- rhombohedral ordered Ta$_{0.5}$Nb$_{1.5}$CN [R$\bar{3}$m, rhombohedral], biaxially strained by +1.6% in the (0001) plane: DFT-PBE strain normal to the (0001) plane -1.372 %
- Ge9Si5 [R3m], +1.6% biaxial strain in the (0001) plane: DFT-PBEsol strain normal to the (0001) plane -0.599 %
- Hf2SSe3 [P-3m1], +2% biaxial strain in the (0001) plane: PBE+D3(BJ) strain normal to the (0001) plane -0.834 %
- rhombohedral ordered LiTa$_{0.5}$Nb$_{0.5}$O$_3$ [R$\bar{3}$, rhombohedral], biaxially strained by +3% in the (0001) plane: DFT-PBEsol strain normal to the (0001) plane -2.078 %
- wurtzite CdTe [P6$_3$mc, hexagonal], biaxially strained by +1% in the (0001) plane: DFT-PBEsol strain normal to the (0001) plane -0.760 %
- trigonal ordered GaP$_{0.5}$As$_{0.5}$ [P3m1, trigonal], biaxially strained by +1.6% in the (0001) plane: DFT-PBEsol strain normal to the (0001) plane -0.580 %
- hexagonal Cu$_6$GaBi [P$\bar{6}$m2, hexagonal], biaxially strained by -0.5% in the (0001) plane: DFT-PBE strain normal to the (0001) plane 0.600 %
- In3GaSe2S2 [P3m1], +4.5% biaxial strain in the (0001) plane: PBE+D3(BJ) strain normal to the (0001) plane -4.089 %
- 1T-NbSe2 [P-3m1], -1% biaxial strain in the (0001) plane: PBE+D3(BJ) strain normal to the (0001) plane 0.541 %
- rhombohedral Cd$_5$ZnS$_6$ [R3, rhombohedral], biaxially strained by -2% in the (0001) plane: DFT-PBEsol strain normal to the (0001) plane 1.780 %
- rhombohedral ordered Si$_{0.5}$Sn$_{0.5}$ [R3m, rhombohedral], biaxially strained by -1% in the (0001) plane: DFT-PBEsol strain normal to the (0001) plane 0.455 %
- wurtzite CdS [P6$_3$mc, hexagonal], biaxially strained by +2% in the (0001) plane: DFT-PBEsol strain normal to the (0001) plane -1.932 %